Formula  Space group  Case  Method  Result
MgIn2GeN4  Pmn21, No. 31  -  r2SCAN+rVV10  volume 13.5 Å³/atom
(210)-oriented LaIrSi surface  P213, No. 198  -  r²SCAN  work function 3.62 eV
MgCd3S4  P-43m  P on S's site  the study of a defect (r2SCAN+rVV10, against HSE06's band edges, with one trapped carrier's self-interaction removed)  defect's formation energy in mid-gap, under the growth that favours it 1.42 eV
BiAuO2  Cmcm  -  r²SCAN  density 9.32 g/cm³; energy above competing phases 115 meV/atom; cohesive energy 3.60 eV/atom
(010)-oriented Cs12Hg11CdSb12Se36 surface  Cm, No. 8  -  r²SCAN  surface energy 0.19 J/m2
CaMgTi2O6  R3  -  G0W0 from r2SCAN  calculated least direct gap by G0W0 with spin-orbit coupling 5.83 eV; calculated excess of the least direct gap over the band gap by G0W0 with spin-orbit coupling 0.00 eV
(0001)-oriented ilmenite-type MgGeO3 surface  -  -  r²SCAN  semilocal electron affinity 0.97 eV; semilocal ionisation energy 5.90 eV
Sr16MoSi7O32  P1  (010) surface  GGA-PBEsol  surface energy 0.72 J/m2